Compound; Space group; Case; Functional; Remark; Surface energy [J/m²]; observed
hexagonal Ca₂Y₆SbSe₇(101̄3); P6₃/mmc; -; r²SCAN; -; 0.98; -
orthorhombic tricobalt phosphide(011); Pnma; -; r²SCAN; -; 1.75; -
tetragonal Be₂Si₅N₈(110); P4̄2m; -; r²SCAN; -; 3.07; -
orthorhombic Ta₃Ge(010); Cmcm; -; PBEsol; -; 1.83; -
orthorhombic HfTi₂Nb₃(131); Cmmm; -; PBEsol; -; 2.07; -
monoclinic Cu₂ZnSiSe₃S(001); Cm; -; r²SCAN; -; 0.41; -
cubic Si₁₁As₄(110); F4̄3m; -; r²SCAN; may be polar; 1.31; -
tetragonal V₆IrSi(100); P4̄m2; -; r²SCAN; -; 2.86; -
wurtzite zinc telluride(101̄0); P6₃mc; -; r²SCAN; -; 0.28; ZnTe (F-43m): surface energy = 0.56 J/m² ((110) face, fracture energy, fracture experiments)
orthorhombic K₂Hf₃O₆(O₂); Cmcm; (010) surface; r²SCAN; -; 0.23; -
tetragonal KSn₂Br₅(301); I4/mcm; -; r2SCAN+rVV10; -; 0.26; -
tetragonal ScCuAl₄(118); I4/mmm; -; r²SCAN; -; 1.36; -
orthorhombic Nb₂Ni(117); Fmmm; without spin polarization; r²SCAN; -; 2.62; -
Sr4Ga10Sn13; I-43m; (321) surface; PBEsol; perhaps lowered by a distortion; 0.56; -
BeNiO2; P3m1; (01-11) surface; r2SCAN+U; may be polar; 1.34; -
tetragonal Mg₄Hg₂CdGa(101); I4/mcm; -; r²SCAN; -; 0.61; -